We ran HSE06 on a F–Ti defect pair (F_O–Ti_Hf) in polar orthorhombic hafnium oxide in No. 29 (charge +2, spin 1/2, on the O site with 3 Hf at a mean 2.10 Å, about C1 symmetry, nucleus: O with 3 Hf at 2.01 to 2.20 Å, 4.98 Å from the atom with the most spin) (remark: the electron may be partly the host's own) and found that its a_iso(¹⁷O) is -2.88 MHz, its anisotropic ¹⁷O hyperfine coupling constant b (A∥ = a + 2b) is -2.74 MHz, its eQV_zz/h at the ¹⁷O nucleus is 1.79 MHz, its quadrupolar asymmetry parameter ηQ is 0.39, its local spin population from Voronoi analysis is 0.015 electrons and its p-orbital spin population in the atom's PAW sphere is 0.013 electrons. We ran r²SCAN on HSE06 geometries on a Ca–vacancy defect pair (Ca_Al–Va_O) in alpha-alumina in No. 167 (charge 0, spin 1/2, about C1 symmetry, nucleus: O with 4 Al at 1.85 to 1.98 Å, 1.96 Å from the atom with the most spin) (remark: in a test radical the isotropic part was over 25% off the all-electron value) and found that its a_iso(¹⁷O) is -50.9 MHz and its anisotropic ¹⁷O hyperfine coupling constant b (A∥ = a + 2b) is -7.40 MHz.